anatase TiO2, (101) film at +2% biaxial strain, space group C2/m / r2SCAN+rVV10 (remark: not checked against measurements) / strain energy with respect to the stress-free structure: 25.0 meV per formula unit / average biaxial stress (+ tensile, − compressive): 5.7 GPa
rutile TiO2, (111) film strained 25% of the way to the lattice of RuO2, space group C2/m / r2SCAN+rVV10 (remark: not checked against measurements; its symmetry isn't settled) / strain energy with respect to the stress-free structure: 1.9 meV per formula unit / average biaxial stress (+ tensile, − compressive): -1.1 GPa / strain applied to the film plane via the basal-plane lattice parameter (tension positive): -0.64 % / in-plane misfit strain from the c lattice constant (tensile positive): 1.32 %
Sr₃Ti₂O₇ (Ruddlesden-Popper), (001) film at +2% biaxial strain, space group Cmc21 / PBEsol (remark: not checked against measurements; functionals give different space groups) / strain energy with respect to the stress-free structure: 97.3 meV per formula unit / average biaxial stress (+ tensile, − compressive): 4.3 GPa
perovskite (SrTiO₃)_4 containing 3 substitutional Ba at Sr positions, lowest arrangement found, (110) film at 0% biaxial strain, space group Pm / LDA (remark: not checked against measurements; for one orientation of the dopants) / strain energy with respect to the stress-free structure: -0.2 meV per formula unit / average biaxial stress (+ tensile, − compressive): 0.1 GPa
perovskite SrSnO3, (001) film at -3% biaxial strain, space group I4/mcm / LDA (remark: not checked against measurements) / strain energy with respect to the stress-free structure: 102.7 meV per formula unit / average biaxial stress (+ tensile, − compressive): -6.3 GPa
BaTiO₃ with the perovskite structure, pseudomorphic (001) layer, equibiaxial strain -2%, crystal symmetry P4mm / PBEsol (remark: not checked against measurements) / strain energy with respect to the stress-free structure: 21.7 meV per formula unit / average biaxial stress (+ tensile, − compressive): -3.5 GPa
CaZrO₃ with the perovskite structure, pseudomorphic (001) layer, equibiaxial strain +1%, crystal symmetry P21/m / LDA (remark: not checked against measurements) / strain energy with respect to the stress-free structure: 13.4 meV per formula unit / average biaxial stress (+ tensile, − compressive): 3.3 GPa
rutile TiO2, (111) film strained 25% of the way to the lattice of WO2, space group C2/c / r2SCAN+rVV10 (remark: not checked against measurements) / strain energy with respect to the stress-free structure: 9.3 meV per formula unit / average biaxial stress (+ tensile, − compressive): 3.2 GPa / strain applied to the film plane via the basal-plane lattice parameter (tension positive): 1.65 % / in-plane misfit strain from the c lattice constant (tensile positive): -1.51 %
rutile TiO₂ with 1 Mg_Ti and 1 V_O per 8-f.u. cell, lowest-energy config. found, (001) film, ε_biaxial = +2%, SG Cm / r2SCAN+rVV10 (remark: not checked against measurements) / strain energy with respect to the stress-free structure: 23.2 meV per formula unit / average biaxial stress (+ tensile, − compressive): 5.5 GPa
perovskite LaScO3, (001) film at +2% biaxial strain, space group P21/m / LDA (remark: not checked against measurements) / strain energy with respect to the stress-free structure: 51.6 meV per formula unit / average biaxial stress (+ tensile, − compressive): 6.0 GPa
perovskite (SrTiO₃)_4 containing 1 substitutional Zr at Ti positions, coherently strained (001) film, biaxial ε_∥ = +1%, P1 symmetry / PBEsol (remark: not checked against measurements; for one orientation of the dopants) / strain energy with respect to the stress-free structure: 16.2 meV per formula unit / average biaxial stress (+ tensile, − compressive): 2.7 GPa
TiO₂ with a rutile-type crystal structure, (110) film strained 25% of the way to the lattice of SnO2, space group Imma / r2SCAN+rVV10 (remark: not checked against measurements; its symmetry isn't settled) / strain energy with respect to the stress-free structure: 24.9 meV per formula unit / average biaxial stress (+ tensile, − compressive): 7.0 GPa / strain applied to the film plane via the basal-plane lattice parameter (tension positive): 0.89 % / in-plane misfit strain from the c lattice constant (tensile positive): 2.12 %